DFT results

Formula  Symmetry  Functional  Result
Al (A1 structure, Fm-3m)  -  PBE surface energies in the Wulff construction  share of {100} facets 15.2 %; share of the leading facets 52.7 %
ReSbO6  R-3  a learned potential, which relaxed it where DFT didn't  volume, as a learned potential alone relaxes it 11.67 Å³ per atom; formation energy, as a learned potential alone relaxes it -1.412 eV per atom; energy above rivals, as a learned potential alone relaxes it 91 meV per atom
lead metastannate  R-3  r2SCAN+rVV10  hole mass in the heaviest direction 1.76 mₑ; holes' distance to the next band at their edge 0.84 eV; electrons' least distance to the next band, among the states near their edge 0.76 eV; holes' least distance to the next band, among the states near their edge 0.51 eV
ScS2(011) slab  Immm  PBE  surface energy 0.19 J/m2
Hf2TiSe2S4  R-3m  r²SCAN  net magnetic moment 0.00 μB/atom
NaNbSeS  P6_3mc  r2SCAN+rVV10  formation energy -1.31 eV/atom
Sr2CoTaO6  Fm-3m  r2SCAN+U  volume 11.7 Å³/atom
CuZn with 3.2% Be substituted for Zn  -  PBE  antiphase boundary energy on the glide plane 114 mJ/m²; antiphase boundary energy on the cross-slip plane 92 mJ/m²; change of the lattice constant by the solute -0.459 %; site-exchange energy 0.48 eV